When the reaction O-H* + O-Sb(OEt)2* → (O)2Sb(OEt)* + EtOH (later ligand exchange; following O-H* + Sb(OEt)3 → O-Sb(OEt)2* + EtOH; the grafted Sb is bonded to one O of the surface) on a-SiO2 surface, OH coverage 4.1 nm⁻² (surface supercell of 1.45 nm²) is calculated with r2SCAN+rVV10 (remark: this method missed its lab check on barriers; one patch of a glass that a learned potential made), the energy barrier is 0.66 eV, the reverse barrier from the adsorbed products is 0.08 eV and the overall reaction barrier, maximum energy rise from any state to a subsequent state, including product desorption is 0.82 eV.